crystal & system & functional & remark & IP [eV] \\
\hline
Tl4O3 & sheet, +1% biaxial strain in its plane & HSE06@PBE & - & 5.1 \\
ordered InSbS$_{0.5}$Te$_{2.5}$ & isolated sheet & optB88-vdW & doubtful & 5.7 \\
Bi3SbTe6 & sheet, +1.2% uniaxial strain along a shortest lattice vector & DFT-PBE & - & 5.3 \\
HfZrS4 & sheet, +1.5% biaxial strain in its plane & hybrid DFT (HSE06) & - & 7.0 \\
Zn2NBr & sheet, +2% biaxial strain in its plane & r²SCAN+D3(BJ) & doubtful & 4.6 \\
Bi2Te2S & sheet, +1% biaxial strain in its plane & PBE0@PBE & - & 6.3 \\
Al6Se5S & sheet & HSE06@PBE & - & 6.3 \\
AlCl3 (aluminium trichloride) & 2D sheet, +1% biaxial strain in its plane & DFT-PBEsol & - & 7.8 \\
WMoS4 & sheet, +0.75% biaxial strain in its plane & hybrid DFT (HSE06) & - & 6.3 \\
InSe & isolated sheet, +4% uniaxial strain along the shortest lattice vector & hybrid DFT (HSE06) & - & 5.7 \\
GeS & isolated sheet, using the GeSe cell parameters & LAK & - & 5.2 \\
PbSiCS & isolated sheet & DFT (r2SCAN) & doubtful & 4.5 \\
HfZr3Se6S2 & sheet & DFT-PBEsol & - & 5.6 \\
WSe2 & sheet & HSEsol & - & 5.6 \\
ordered Hf$_{0.5}$Ti$_{0.5}$SSe & isolated sheet, +2% in-plane biaxial strain & DFT-PBE & - & 5.6 \\
MoSSe & isolated sheet, +1% in-plane biaxial strain & DFT-PBEsol & doubtful & 5.3 \\